CuTi<sub>6</sub>N<sub>4</sub> in Cmcm, orthorhombic by r2SCAN -> PDOS(E<sub>F</sub>) of copper 3d orbitals per eV per atom of Cu 0.15, PDOS(E<sub>F</sub>) of titanium 3d orbitals per eV per atom of Ti 0.69, PDOS(E<sub>F</sub>) of nitrogen 2p orbitals per eV per atom of N 0.066
MnNi<sub>3</sub>Ga<sub>2</sub> in P4/mmm, tetragonal by r2SCAN -> PDOS(E<sub>F</sub>) of manganese 3d orbitals per eV per atom of Mn 0.24, PDOS(E<sub>F</sub>) of nickel 3d orbitals per eV per atom of Ni 0.57, PDOS(E<sub>F</sub>) of gallium 4s orbitals per eV per atom of Ga 0.049, PDOS(E<sub>F</sub>) of gallium 4p orbitals per eV per atom of Ga 0.22
CaIr in P6<sub>3</sub>/mmc, hexagonal by r2SCAN -> PDOS(E<sub>F</sub>) of calcium 3d orbitals per eV per atom of Ca 0.093, PDOS(E<sub>F</sub>) of iridium 5d orbitals per eV per atom of Ir 0.29
Y<sub>2</sub>NiRh in P4/mmm, tetragonal by r2SCAN -> PDOS(E<sub>F</sub>) of yttrium 4d orbitals per eV per atom of Y 0.44, PDOS(E<sub>F</sub>) of nickel 3d orbitals per eV per atom of Ni 0.51, PDOS(E<sub>F</sub>) of rhodium 4d orbitals per eV per atom of Rh 0.38
Sc<sub>4</sub>C<sub>2</sub>SbTe in P-6m2, hexagonal by r2SCAN -> PDOS(E<sub>F</sub>) of scandium 3d orbitals per eV per atom of Sc 0.43, PDOS(E<sub>F</sub>) of carbon 2p orbitals per eV per atom of C 0.021, PDOS(E<sub>F</sub>) of antimony 5s orbitals per eV per atom of Sb 0.009, PDOS(E<sub>F</sub>) of antimony 5p orbitals per eV per atom of Sb 0.26, PDOS(E<sub>F</sub>) of tellurium 5s orbitals per eV per atom of Te 0.002, PDOS(E<sub>F</sub>) of tellurium 5p orbitals per eV per atom of Te 0.26
Ag<sub>2</sub>SnAsTe<sub>4</sub> in P2/m, monoclinic by r²SCAN+rVV10 -> PDOS(E<sub>F</sub>) of silver 4d orbitals per eV per atom of Ag 0.036, PDOS(E<sub>F</sub>) of tin 5s orbitals per eV per atom of Sn 0.21, PDOS(E<sub>F</sub>) of tin 5p orbitals per eV per atom of Sn 0.060, PDOS(E<sub>F</sub>) of arsenic 4s orbitals per eV per atom of As 0.023, PDOS(E<sub>F</sub>) of arsenic 4p orbitals per eV per atom of As 0.20, PDOS(E<sub>F</sub>) of tellurium 5s orbitals per eV per atom of Te 0.012
CuAu<sub>5</sub>Ga<sub>2</sub> in Pbam, orthorhombic by r2SCAN -> PDOS(E<sub>F</sub>) of copper 3d orbitals per eV per atom of Cu 0.094, PDOS(E<sub>F</sub>) of gold 5d orbitals per eV per atom of Au 0.079, PDOS(E<sub>F</sub>) of gallium 4s orbitals per eV per atom of Ga 0.094, PDOS(E<sub>F</sub>) of gallium 4p orbitals per eV per atom of Ga 0.34
SrCu<sub>2</sub>Zn<sub>10</sub> in Fmmm, orthorhombic by r2SCAN -> PDOS(E<sub>F</sub>) of strontium 4d orbitals per eV per atom of Sr 1.20, PDOS(E<sub>F</sub>) of copper 3d orbitals per eV per atom of Cu 0.13, PDOS(E<sub>F</sub>) of zinc 3d orbitals per eV per atom of Zn 0.008
Tl<sub>2</sub>AgSn<sub>3</sub>S<sub>8</sub> in R3m, rhombohedral by r²SCAN+rVV10 -> PDOS(E<sub>F</sub>) of thallium 6s orbitals per eV per atom of Tl 0.052, PDOS(E<sub>F</sub>) of thallium 6p orbitals per eV per atom of Tl 0.070, PDOS(E<sub>F</sub>) of silver 4d orbitals per eV per atom of Ag 0.77, PDOS(E<sub>F</sub>) of tin 5s orbitals per eV per atom of Sn 0.008, PDOS(E<sub>F</sub>) of tin 5p orbitals per eV per atom of Sn 0.005, PDOS(E<sub>F</sub>) of sulfur 3p orbitals per eV per atom of S 0.35
TaMo<sub>5</sub> in P4/mmm, tetragonal by r2SCAN -> PDOS(E<sub>F</sub>) of tantalum 5d orbitals per eV per atom of Ta 0.34, PDOS(E<sub>F</sub>) of molybdenum 4d orbitals per eV per atom of Mo 0.45
ScZr<sub>2</sub> in C2/m, monoclinic by r2SCAN -> PDOS(E<sub>F</sub>) of scandium 3d orbitals per eV per atom of Sc 0.82, PDOS(E<sub>F</sub>) of zirconium 4d orbitals per eV per atom of Zr 0.75
Ca<sub>2</sub>Pd<sub>4</sub>Ga<sub>3</sub>Sn in P-4m2, tetragonal by r2SCAN -> PDOS(E<sub>F</sub>) of calcium 3d orbitals per eV per atom of Ca 0.37, PDOS(E<sub>F</sub>) of palladium 4d orbitals per eV per atom of Pd 0.27, PDOS(E<sub>F</sub>) of gallium 4s orbitals per eV per atom of Ga 0.071, PDOS(E<sub>F</sub>) of gallium 4p orbitals per eV per atom of Ga 0.55, PDOS(E<sub>F</sub>) of tin 5s orbitals per eV per atom of Sn 0.049, PDOS(E<sub>F</sub>) of tin 5p orbitals per eV per atom of Sn 0.49
CaYRh<sub>2</sub> in P4/mmm, tetragonal by r2SCAN -> PDOS(E<sub>F</sub>) of calcium 3d orbitals per eV per atom of Ca 0.20, PDOS(E<sub>F</sub>) of yttrium 4d orbitals per eV per atom of Y 0.35, PDOS(E<sub>F</sub>) of rhodium 4d orbitals per eV per atom of Rh 0.23
BaAg<sub>5</sub>Cd in I-4m2, tetragonal by r2SCAN -> PDOS(E<sub>F</sub>) of barium 5d orbitals per eV per atom of Ba 1.12, PDOS(E<sub>F</sub>) of silver 4d orbitals per eV per atom of Ag 0.046, PDOS(E<sub>F</sub>) of cadmium 4d orbitals per eV per atom of Cd 0.014
CaZn<sub>3</sub>Al<sub>2</sub> in P6/mmm, hexagonal by r2SCAN -> PDOS(E<sub>F</sub>) of calcium 3d orbitals per eV per atom of Ca 0.37, PDOS(E<sub>F</sub>) of zinc 3d orbitals per eV per atom of Zn 0.013, PDOS(E<sub>F</sub>) of aluminum 3p orbitals per eV per atom of Al 0.26
Li<sub>8</sub>CdGa<sub>2</sub> in R-3m, rhombohedral by r2SCAN -> PDOS(E<sub>F</sub>) of cadmium 4d orbitals per eV per atom of Cd 0.004, PDOS(E<sub>F</sub>) of gallium 4s orbitals per eV per atom of Ga 0.060, PDOS(E<sub>F</sub>) of gallium 4p orbitals per eV per atom of Ga 0.78
Mg<sub>16</sub>Al<sub>12</sub>Si in Cm, monoclinic by r2SCAN -> PDOS(E<sub>F</sub>) of aluminum 3p orbitals per eV per atom of Al 0.34, PDOS(E<sub>F</sub>) of silicon 3p orbitals per eV per atom of Si 0.40
Cs4NaU3O12 in Im-3m by r2SCAN -> PDOS(E<sub>F</sub>) of uranium 6d orbitals per eV per atom of U 0.014, PDOS(E<sub>F</sub>) of uranium 5f orbitals per eV per atom of U 0.28, PDOS(E<sub>F</sub>) of oxygen 2p orbitals per eV per atom of O 0.66
Sb<sub>2</sub>I<sub>2</sub>F<sub>11</sub> in C2, monoclinic by r²SCAN+rVV10 -> PDOS(E<sub>F</sub>) of antimony 5s orbitals per eV per atom of Sb 0.001, PDOS(E<sub>F</sub>) of antimony 5p orbitals per eV per atom of Sb 0.001, PDOS(E<sub>F</sub>) of iodine 5p orbitals per eV per atom of I 1.29, PDOS(E<sub>F</sub>) of fluorine 2p orbitals per eV per atom of F 0.006
Ti<sub>3</sub>Mn<sub>2</sub>Ge<sub>3</sub> in P6<sub>3</sub>/mcm, hexagonal by r2SCAN -> PDOS(E<sub>F</sub>) of titanium 3d orbitals per eV per atom of Ti 0.56, PDOS(E<sub>F</sub>) of manganese 3d orbitals per eV per atom of Mn 0.42, PDOS(E<sub>F</sub>) of germanium 4s orbitals per eV per atom of Ge 0.006, PDOS(E<sub>F</sub>) of germanium 4p orbitals per eV per atom of Ge 0.084
WPd4Au in Pmmm by r2SCAN -> PDOS(E<sub>F</sub>) of tungsten 5d orbitals per eV per atom of W 1.04, PDOS(E<sub>F</sub>) of palladium 4d orbitals per eV per atom of Pd 0.35, PDOS(E<sub>F</sub>) of gold 5d orbitals per eV per atom of Au 0.16
BaRu4As12 in Im-3 by r2SCAN -> PDOS(E<sub>F</sub>) of barium 5d orbitals per eV per atom of Ba 0.071, PDOS(E<sub>F</sub>) of ruthenium 4d orbitals per eV per atom of Ru 0.51, PDOS(E<sub>F</sub>) of arsenic 4s orbitals per eV per atom of As 0.003, PDOS(E<sub>F</sub>) of arsenic 4p orbitals per eV per atom of As 0.16
LaMgCoAl<sub>2</sub> in P4/mmm, tetragonal by r2SCAN -> PDOS(E<sub>F</sub>) of lanthanum 5d orbitals per eV per atom of La 0.33, PDOS(E<sub>F</sub>) of lanthanum 4f orbitals per eV per atom of La 0.045, PDOS(E<sub>F</sub>) of cobalt 3d orbitals per eV per atom of Co 0.23, PDOS(E<sub>F</sub>) of aluminum 3p orbitals per eV per atom of Al 0.11
Hf2Zr3Rh2 in C2/m by r2SCAN -> PDOS(E<sub>F</sub>) of hafnium 5d orbitals per eV per atom of Hf 1.49, PDOS(E<sub>F</sub>) of zirconium 4d orbitals per eV per atom of Zr 1.08, PDOS(E<sub>F</sub>) of rhodium 4d orbitals per eV per atom of Rh 0.41
Nd<sub>3</sub>AlC in Pm-3m, cubic by r2SCAN -> PDOS(E<sub>F</sub>) of neodymium 5d orbitals per eV per atom of Nd 0.27, PDOS(E<sub>F</sub>) of aluminum 3p orbitals per eV per atom of Al 0.42, PDOS(E<sub>F</sub>) of carbon 2p orbitals per eV per atom of C 0.41
Y<sub>2</sub>Mg<sub>3</sub>Ag<sub>4</sub> in P-3m1, trigonal by r2SCAN -> PDOS(E<sub>F</sub>) of yttrium 4d orbitals per eV per atom of Y 1.47, PDOS(E<sub>F</sub>) of silver 4d orbitals per eV per atom of Ag 0.058
Cr<sub>6</sub>C<sub>2</sub>N in P-31m, trigonal by r2SCAN -> PDOS(E<sub>F</sub>) of chromium 3d orbitals per eV per atom of Cr 0.71, PDOS(E<sub>F</sub>) of carbon 2p orbitals per eV per atom of C 0.14, PDOS(E<sub>F</sub>) of nitrogen 2p orbitals per eV per atom of N 0.076
ScGa<sub>2</sub> in Imma, orthorhombic by r2SCAN -> PDOS(E<sub>F</sub>) of scandium 3d orbitals per eV per atom of Sc 1.00, PDOS(E<sub>F</sub>) of gallium 4s orbitals per eV per atom of Ga 0.027, PDOS(E<sub>F</sub>) of gallium 4p orbitals per eV per atom of Ga 0.21
MgZrCr in P4/nmm, tetragonal by r2SCAN -> PDOS(E<sub>F</sub>) of zirconium 4d orbitals per eV per atom of Zr 0.68, PDOS(E<sub>F</sub>) of chromium 3d orbitals per eV per atom of Cr 0.32
Ce<sub>2</sub>Pt<sub>2</sub>In in P4/mbm, tetragonal by r2SCAN -> PDOS(E<sub>F</sub>) of cerium 5d orbitals per eV per atom of Ce 0.60, PDOS(E<sub>F</sub>) of cerium 4f orbitals per eV per atom of Ce 1.88, PDOS(E<sub>F</sub>) of platinum 5d orbitals per eV per atom of Pt 0.16, PDOS(E<sub>F</sub>) of indium 5s orbitals per eV per atom of In 0.052, PDOS(E<sub>F</sub>) of indium 5p orbitals per eV per atom of In 0.57
Zr<sub>2</sub>Co<sub>5</sub>AlB<sub>2</sub> in P4/mbm, tetragonal by r2SCAN -> PDOS(E<sub>F</sub>) of zirconium 4d orbitals per eV per atom of Zr 0.43, PDOS(E<sub>F</sub>) of cobalt 3d orbitals per eV per atom of Co 0.35, PDOS(E<sub>F</sub>) of aluminum 3p orbitals per eV per atom of Al 0.10, PDOS(E<sub>F</sub>) of boron 2p orbitals per eV per atom of B 0.12
Ca<sub>2</sub>CuGa<sub>3</sub>Ge<sub>4</sub> in P-4m2, tetragonal by r2SCAN -> PDOS(E<sub>F</sub>) of calcium 3d orbitals per eV per atom of Ca 0.13, PDOS(E<sub>F</sub>) of copper 3d orbitals per eV per atom of Cu 0.072, PDOS(E<sub>F</sub>) of gallium 4s orbitals per eV per atom of Ga 0.062, PDOS(E<sub>F</sub>) of gallium 4p orbitals per eV per atom of Ga 0.12, PDOS(E<sub>F</sub>) of germanium 4s orbitals per eV per atom of Ge 0.049, PDOS(E<sub>F</sub>) of germanium 4p orbitals per eV per atom of Ge 0.23